DFT results

CuHg3S4 in Pmm2, no. 25 by DFT (PBEsol) → d_max from S to its first coordination shell 2.556 angstrom
NbW2MoS8 in Pmm2 by r²SCAN+D3(BJ) → d_max from S to its first coordination shell 2.449 angstrom
lautite (CuAsS) in Pnma, no. 62, (001) biaxial strain, ε = +1.5% by DFT (PBEsol) → d_max from S to its first coordination shell 2.288 angstrom, ε_zz (z normal to the (001) plane) -1.822 %
WSTe in Cm, no. 8, -0.8% uniaxial deformation along [100] by PBE+D3(BJ) → d_max from S to its first coordination shell 2.441 angstrom, ⟨ε_⊥⟩ 0.074 %
ordered Cd0.5Hg0.5S0.5Te0.5 in Pmm2, no. 25, (001) biaxial strain, ε = -1% by DFT (PBE) → d_max from S to its first coordination shell 2.642 angstrom, ε_zz (z normal to the (001) plane) 1.430 %
ordered Ga2S1.5Te1.5 in Immm, no. 71, external pressure of 4 GPa by r2SCAN meta-GGA → d_max from S to its first coordination shell 2.792 angstrom, volume change -6.042 %
CsFeS2 in Immm, no. 71, +1.5% uniaxial deformation along [010] by r2SCAN meta-GGA → d_max from S to its first coordination shell 2.239 angstrom, ⟨ε_⊥⟩ -0.207 %
ordered W0.75Mo0.25S2 in Imm2, no. 44, (010) biaxial strain, ε = +0.75% by PBE+D3(BJ) → d_max from S to its first coordination shell 2.412 angstrom, ε_zz (z normal to the (010) plane) -0.238 %
ordered W0.25Mo0.75S2 in Imm2, no. 44, (010) biaxial strain, ε = +1.2% by PBE+D3(BJ) → d_max from S to its first coordination shell 2.415 angstrom, ε_zz (z normal to the (010) plane) -0.399 %
ordered W0.5Mo0.5SSe in Pm, no. 6, (001) biaxial strain, ε = +2% by PBE+D3(BJ) → d_max from S to its first coordination shell 2.422 angstrom, ε_zz (z normal to the (001) plane) -0.710 %
Mg3ZnCd2S3Se3 in Cm, no. 8, +3% uniaxial deformation along [010] by r2SCAN meta-GGA → d_max from S to its first coordination shell 2.599 angstrom, ⟨ε_⊥⟩ -1.063 %
InNbO2S2 in P21, no. 4, (001) biaxial strain, ε = +0.8% by DFT (PBEsol) → d_max from S to its first coordination shell 3.205 angstrom, ε_zz (z normal to the (001) plane) -0.407 %
Hf2ZrS6 in C2/m, +3% biaxial strain in the (001) plane by PBE+D3(BJ) → d_max from S to its first coordination shell 2.583 angstrom, ε_zz (z normal to the (001) plane) -1.272 %
ordered SnS1.5Te0.5 in C2, no. 5, external pressure of 0.5 GPa by r2SCAN meta-GGA → d_max from S to its first coordination shell 2.424 angstrom, volume change -3.998 %
CrSBr in Pmmn, no. 59, -1.6% uniaxial deformation along [001] by rev-vdW-DF2 → d_max from S to its first coordination shell 2.395 angstrom, ⟨ε_⊥⟩ 0.164 %
KCuZrS3 in Cmcm by DFT (PBE) → d_max from S to its first coordination shell 2.623 angstrom
NbMo2ReS8 in Imm2, +0.75% biaxial strain in the (010) plane by PBE+D3(BJ) → d_max from S to its first coordination shell 2.451 angstrom, ε_zz (z normal to the (010) plane) -0.257 %
ordered Cd0.25Mg0.5Zn0.25S0.75Se0.25 in Cm, no. 8, (001) biaxial strain, ε = -1.2% by r2SCAN meta-GGA → d_max from S to its first coordination shell 2.542 angstrom, ε_zz (z normal to the (001) plane) 1.647 %
GeAs2STe3 in Imm2, no. 44 by DFT (PBE) → d_max from S to its first coordination shell 2.327 angstrom
ordered Mo0.25W0.75S1.5Se0.5 in Cm, no. 8, -0.8% uniaxial deformation along [001] by PBE+D3(BJ) → d_max from S to its first coordination shell 2.414 angstrom, ⟨ε_⊥⟩ 0.137 %
ordered InSe0.5S0.5 in Pm, no. 6, (001) biaxial strain, ε = -2.4% by PBE+D3(BJ) → d_max from S to its first coordination shell 2.532 angstrom, ε_zz (z normal to the (001) plane) 1.806 %
ordered WS1.5Te0.5 in Imm2, no. 44, (010) biaxial strain, ε = -0.8% by PBE+D3(BJ) → d_max from S to its first coordination shell 2.419 angstrom, ε_zz (z normal to the (010) plane) 0.305 %
ordered GeS0.5Se0.5 in Pmn21, no. 31, (010) biaxial strain, ε = -1.6% by rev-vdW-DF2 → d_max from S to its first coordination shell 2.478 angstrom, ε_zz (z normal to the (010) plane) 0.585 %
Sn4S2SeTe in Pm, +0.5% biaxial strain in the (100) plane by rev-vdW-DF2 → d_max from S to its first coordination shell 2.719 angstrom, ε_zz (z normal to the (100) plane) -0.628 %